Calculated properties

DFT (r2SCAN) gives PuNi2Ge2 (space group I4/mmm) a site magnetic moment (max.) of 4.94 μ_B, a magnetic polarization J of 0.00 T, a magnitude of the spin polarisation P at the Fermi energy of 0.0 % and an energy of the lowest non-ferromagnetic order relative to the ferromagnetic state of -13 meV per magnetic atom.

r²SCAN+U predicts that Li2TiV2O6 (space group C2/m) has a site magnetic moment (max.) of 1.47 μ_B, a magnetic polarization J of 0.00 T and an energy of the lowest non-ferromagnetic order relative to the ferromagnetic state of -40 meV per magnetic atom.